Computed values

Calculations on an oxygen vacancy close to the interface between amorphous SiO2 and (-201) β-Ga2O3 (1.0 Å into the β-Ga2O3 from interface 1, at a site bonded to 3 Ga + 1 Si) with HSE06 hybrid DFT (remark: one site in one model; a metastable level; not converged with the cell's size; this method missed its lab check; includes rebonding) yield a vertical level above valence band of β-Ga2O3 (charge +1 to +2) of 2.63 eV, an E_relax after vertical transition (+1 → +2) of 1.30 eV and a mass-weighted structural difference between the equilibrium geometries in charge states +2 and +1 of 7.6 amu^½ Å.